reaction chd* → cyclo[CH2CHCHCHCHCH]* + H* on Si-terminated TiSi(210) (axes b < c < a), chd: 1,3-cyclohexadiene by rev-vdW-DF2 (remark: this method missed its lab check) → activation energy (E$_a$) relative to the adsorbed reactant state 0.56 eV, transition-state level on the energy profile, with the gas-phase reactant as zero -0.67 eV
zinc-blende Si$_{0.5}$Ge$_{0.5}$, interstitial H neighboring interstitial H, an ordered alloy, charge 0, C2v symmetry, local vibrational mode: the highest of 4, mainly a stretch of H-H by r2SCAN meta-GGA → isotope shift of the harmonic frequency on replacing both H atoms of the defect with D -1139.8 cm-1, ν(H)/ν(D) (harmonic, H → D at both defect H atoms) 1.414
Ni2Si (Pnma), interstitial F, most stable site, F next to 1 Si and 3 Ni, F taken from HF with release of H2 by PBEsol on rescaled r2SCAN geometries (remark: not checked against measurements) → solution energy E$_{sol}$ excluding zero-point energy 4.10 eV, zero-point-corrected dissolution energy (zero-point term from r²SCAN) 4.04 eV
Si$_{52}$N$_{56}$H$_{16}$ supercell representing Si-rich amorphous SiN:H with 13 at% H, reaction Si-H + H2O → Si-OH + H2 of one molecule with one Si-H bond, at one 1.48 Å bond picked as typical, with the attacked Si bonded to 1 H, 2 N and 1 Si, and the leaving H to 1 Si by transition-state theory on r2SCAN+rVV10 (remark: not checked against measurements; the glass is a bond-switching model; no tunnelling or back reaction) → base-10 logarithm of the ZPE-inclusive rate prefactor in s⁻¹ at 900 °C 12.5
gas-phase reaction e + OCH$_2$CF$_3$ → CF$_3$CH$_2$⁺ + O + 2e with rearrangement of the fragment ion, parent molecule: 2,2,2-trifluoroethoxyl radical by ωB97M-V//ωB97X-D3(BJ) (remark: not checked against measurements) → thermodynamic energy threshold E$_{thr}$ at 0 K 12.82 eV
C–Cu pair (neutral atoms, isolated), lowest electronic state found, head-on collision, vs. center-of-mass energy by scalar-relativistic ωB97M-V (remark: not checked against measurements) → minimum internuclear distance at a collision energy of 1000 eV 0.3473 Å, minimum internuclear distance at a collision energy of 3000 eV 0.2144 Å
amorphous InGaZnO$_4$, Zn atom (bonded to 5 O at 1.96 to 2.45 Å), melt-quench model no. 6, without defects by r2SCAN with semicore states (remark: such values missed their lab check; a learned potential made the glass) → zinc-67 quadrupolar coupling C_Q 25.4 MHz
α-SnO (P4/nmm), interstitial Ti, with the pure elements as reservoirs by HSE06 hybrid DFT (remark: an unsure finite-size correction; a lower state may be missing; a hybrid suits this metal reservoir poorly; not checked against measurements) → formation energy (E$_F$ = E$_g$/2) 0.21 eV, q minimizing the formation energy E$_f$(q) at E$_F$ = E$_g$/2 above the VBM 2 e, formation energy in the +2 charge state with the Fermi level at the valence band maximum -0.14 eV, formation energy in the +1 charge state with the Fermi level at the valence band maximum 0.07 eV
ZnF2(110), reaction Zn(PMe3)* + 2 F* → Zn vacancy + ZnF2(PMe3)(g) at a top Zn atom (originally bonded to 5 F), 1.65 nm² cell by HSE06-D3(BJ)//r2SCAN+rVV10 (remark: not checked against measurements) → energy change on desorption of the etch product 4.42 eV
amorphous SiO$_2$ film surface with an areal OH density of 4.1/nm², Mo(CO)6 adsorbed on a full inhibitor layer of bis(dimethylamino)dimethylsilane (bound by SiMe2(NMe2)2 + H* → SiC4H12N* + C2H7N; 2.1 per nm²), 1.45 nm² periodic slab model by ωB97M-V//r2SCAN+rVV10 (remark: not checked against measurements; one patch of a glass that a learned potential made; the slab has a lower form) → ΔE$_{ads}$ for the molecularly adsorbed state (negative = stable) -0.61 eV
monoclinic-phase HfO$_2$($\bar{1}$11) with no adsorbates, reaction HfCp(NMe2)3 → Hf(C5H5)(NMe2)2* + NMe2* (dissociative adsorption), 1.31 nm² simulation cell by HSE06-D3(BJ)//r2SCAN+rVV10 (remark: r2SCAN+rVV10 missed its lab check on barriers; a higher saddle may lie on the way; a more strongly bound state lies off this path; the saddle covers only a later part of the step; the saddle may be that of another motion) → activation energy with respect to the adsorbed reactant 0.73 eV, overall energy barrier (largest rise from any state to a later one) 0.73 eV
adsorbate-free Mo(110), N atom (in C8H24N4Ta; bonded to 2 C and Ta; one of 2 alike) of reacted Ta(NMe2)5 (split into C8H24N4Ta (on Mo) and C2H6N (on Mo)), coverage = 0.89/nm2 by PBEsol ΔSCF on r2SCAN+rVV10 geometries (remark: its lab check passed, but had no case like this; other products may be lower; the hole is probably overscreened in this small cell; a charge-transfer final state, so the main line may lie higher) → N 1s core-level binding energy (CLBE, Fermi-level reference, aligned to one measured peak) 398.24 eV
adsorbate-free Pt(111), C atom (in C9H9O3Ru; bonded to O and Ru) of the adsorbed product of the step Ru(dmbd)(CO)3 → C9H9O3Ru* + H* (Ru(dmbd)(CO)3 dissociates at a C-H bond of one of the diene's methyls; dmbd = 2,3-dimethylbutadiene), coverage = 0.94/nm2 by r2SCAN ΔSCF on r2SCAN+rVV10 geometries (remark: its lab check passed, but had no case like this; the program warned about the relaxation's electronic state; the product may have lower forms) → C 1s core-level binding energy (CLBE, Fermi-level reference, aligned to one measured peak) 286.38 eV
the gas-phase dissociative ionization e⁻ + Ti(OMe)3 → Ti(OMe)2 + OCH3⁺ (rearranged) + 2 e⁻ by r2SCAN-D4//ωB97X-D3(BJ) (remark: not checked against measurements) → thermodynamic energy threshold E$_{thr}$ at 0 K 12.00 eV
near-interface Si dangling bond backed by three C, SiO$_2$ on 4H-SiC(11$\bar{2}$0), interface 1, depth 0.8 Å on the 4H-SiC side by HISS (remark: one site in one model; the same calculation in HSE06 failed its lab check) → thermodynamic transition level ε(+1/0) relative to the 4H-SiC valence band maximum 1.85 eV, thermodynamic transition level ε(0/-1) relative to the 4H-SiC valence band maximum 3.33 eV
wurtzite-structure AlN containing 12.5 at.% zinc and 4.17 at.% molybdenum relative to total cations, single-domain, fully relaxed Al$_{40}$Zn$_6$Mo$_2$N$_{48}$ supercell, one special quasi-random structure by DFT (PBEsol) (remark: not checked against measurements; the gap is narrow, which makes responses unsure) → elastic stiffness coefficient c11 (Voigt notation) 338 GPa, elastic stiffness coefficient c12 (Voigt notation) 133 GPa, elastic stiffness coefficient c13 (Voigt notation) 108 GPa, elastic stiffness coefficient c33 (Voigt notation) 298 GPa, elastic stiffness coefficient c44 (Voigt notation) 94 GPa
wurtzite CdS (P6$_3$mc, No. 186), Cd-site Ag by r2SCAN+rVV10 → number of unpaired electrons in the 0 charge state 1, number of unpaired electrons in the -1 charge state 0.0
removal of CO from gaseous Pt(CO)$_4$ to leave Pt(CO)$_3$ by ωB97M-V//ωB97X-D3(BJ) (remark: not checked against measurements) → energy required to break the bond at T = 0 K 0.58 eV
t-phase Hf$_{0.5}$Zr$_{0.5}$O$_2$ (space group P42/nmc) with 6.25 cation% Ge, in-plane lattice fixed to the polar phase's (111) plane at +3% biaxial strain, most stable orientation of this phase, one Hf$_{15}$Zr$_{15}$Ge$_2$O$_{64}$ special quasirandom structure by r2SCAN+rVV10 (remark: not checked against measurements; the tetragonal cell is distorted, and is tetragonal only on average) → orientationally averaged ε$_∞$ 4.80
Cu substitutional at the Mo site of freestanding single-layer 2H-MoSe$_2$ by HSE06 hybrid DFT (remark: such sites, shapes and spins missed their lab check) → total magnetic moment (spin only) in charge state -1 4 Bohr magnetons, nearest-neighbour Cu–Se distance in charge state -1 2.42 Å, Bader charge on Cu (q = -1) 0.50 e, nearest-neighbour Cu–Se distance in charge state -2 2.42 Å, Bader charge on Cu (q = -2) 0.50 e
aqueous H3PO2, singlet, protonated at O; ligand, in any protonation state: hypophosphite by B3LYP-D4/C-PCM with no outer waters → highest harmonic frequency 3726 cm-1
reaction in water in which HF, acting with HCl, cleaves the Si–O bond of a Si(OSiH$_3$)$_2$(OH)-OSiH$_3$ cluster used to model SiO$_2$, microsolvated by 3 additional H2O, c(preassociated etchant) = 1 mol/L, competing associative path, not the lowest path found by LC-ωPBE-D3(BJ)/SMD//B3LYP-D4 (remark: this method missed its lab check; a structure keeps a stray imaginary mode) → Gibbs energy of activation at 25 °C taken as the largest increase from the reactants or any preceding minimum 69.1 kJ/mol
the third transition state in the aqueous cleavage of the Ti-O bond of Ti(OH)2F-OTi(OH)3 (a cluster model of TiO2) by H2O2 (keeping its O-O bond), 3 further explicit waters, etchant at 1 mol/L, a path on which the metal first binds the new group; at this point: Ti-O forms and 2 H transfers by B3LYP-D4/C-PCM → Ti-O bond distance (bond to the leaving group) 1.764 Å, magnitude of the unstable-mode frequency 381 cm-1, Ti-O distance (forming bond) 1.988 Å, angle θ between the incipient bond and the bond to the leaving group (LG) 111 degrees
gas-phase reaction Ru(cyclo[CHCHCHCHN])(EtCp) + Si(OH)(OSiH3)3 → Ru(EtCp)(OH) + Si(OSiH3)3(cyclo[NCHCHCHCH]), second reactant: a molecular model of a lone silanol; surface modeled: silica by ωB97X-D3(BJ) → S(TS) − S(separated reactants) at 298 K and 1 bar on the singlet spin surface -248.6 J/(mol K), zero-point energy of the singlet transition state relative to the separated reactants 8.1 kJ/mol